At the r²SCAN+rVV10 level, NiCu2Al (I4/mmm) shows an E_f of -0.3 eV/atom. According to HSE06 hybrid DFT, a Bi dopant on a Sn site in MoNbSn4 (I4/mcm) (1 in 16) has a DOS near E_F (about ±0.4 eV) of 0.435 states/eV per atom. According to PBEsol+SOC, KNaLiNiO2 (I-4m2) has a largest atomic spin magnetic moment of 0.731 μB and a maximum on-site orbital magnetic moment (absolute value) of 0.206 μB. According to r2SCAN meta-GGA, a W dopant on a Ti site (site 2 of 3) in ordered Hf0.25Ti0.75N (C2/m) (1 in 18) has a lattice constant a of 10.12 Å, a length of lattice vector b of 3.058 Å, a lattice constant c of 10.61 Å, a mean distance between the dopant and its 6 nearest neighbours of 2.191 Å and a change in average atomic volume of 0.240 %. At the GGA-PBEsol level, Ba2PdTe (Imma) shows a conduction-band effective mass of 0.45 m₀. According to HSE06 hybrid DFT, the (010) face of Ba3O6W (C2/m) (9.1 Å film) has an IP of 5.7 eV. At the GGA-PBEsol level, the (11-20) face of ordered CdS0.2Te0.8 (R3m) (9.0 Å film) shows an EA of 4.0 eV. According to SevenNet-l3i5 (machine-learned potential), Se2TeZn3 (I2_12_12_1) has a compression modulus of 58 GPa. At the SG4 level, the (100) surface of Ba2MgAsSb (Cmc21) (9.5 Å film) (remark: doubtful: it includes the strain energy of another functional's geometry) shows a surface formation energy of 0.7 J/m2. According to r²SCAN+rVV10, FeTeO3F (P21/c) (remark: not the ground state) has a largest atomic spin magnetic moment of 4.051 μB. At the r²SCAN+SOC level, a Nb dopant on a Ta site (15-fold site) in mu-phase Ni6Ta7 (1 in 28) shows a DOS near E_F (about ±0.4 eV) of 0.893 states/eV per atom. According to HSE06 hybrid DFT, a Cd dopant on a Cu site in CuHf6Pd (C2/m) (1 in 4) has a DOS near E_F (about ±0.4 eV) of 0.708 states/eV per atom. At the HSE06 hybrid DFT level, AgAuZr2 (I4/mmm) shows a DOS near E_F (about ±0.4 eV) of 0.841 states/eV per atom. At the r2SCAN meta-GGA level, a neutral missing C atom (next to 4 Ti and 2 V) in CTiV (I-4m2) (30-atom cell, from the pure elements) shows a defect formation enthalpy ΔH_f of 2.6 eV. According to r2SCAN meta-GGA, Ti substituting for Sc in ScCu5 (F-43m) (1 in 4) has an energy of substitution of 0.9 eV. At the rev-vdW-DF2 level, Ca2CuO3 (Immm) shows a DOS near E_F (about ±0.4 eV) of 0.129 states/eV per atom. At the vdW-DF3-opt2 level, a Si dopant on an In site (next to 3 As and 1 Sb) in ordered In0.75Ga0.25As0.25Sb0.75 (R3m) (1 in 12) shows an energy of substitution of 1.2 eV. At the r2SCAN meta-GGA level, a Nb dopant on a Ta site in C2In2TaTi3 (P3m1) (1 in 4) shows an energy of substitution of -0.1 eV. At the HSE06 hybrid DFT level, Au4Cu2Sr3 (C2/m) (remark: doubtful: it includes the strain energy of another functional's geometry) shows an E_f of -0.5 eV/atom. At the r²SCAN+rVV10 level, the (100) surface of NiAgCu2 (I4/mmm) (5.6 Å film) shows a surface formation energy of 1.9 J/m2. At the HSEsol level, the (11-20) face of MgO3Sn (R3c) (7.9 Å film) shows an EA of 5.1 eV. According to r2SCAN meta-GGA, the (100) surface of LaScPt2Zn (I-4m2) (6.1 Å film) has a DOS near E_F (about ±0.2 eV) of 0.591 states/eV per atom. According to PET-OMat-S (machine-learned potential), a neutral missing Mg atom in CuMgRhZr (F-43m) (32-atom cell, from the pure elements) has a defect formation enthalpy ΔH_f of 2.2 eV. According to GGA-PBEsol, a neutral missing Cd atom (site 1 of 2) in ordered Mg0.25Cd0.75O (Cmmm) (32-atom cell) has a calculated largest energy gap near the Fermi level of 0.281 eV and a calculated HOMO-LUMO energy gap ΔE_HL of 0.000 eV.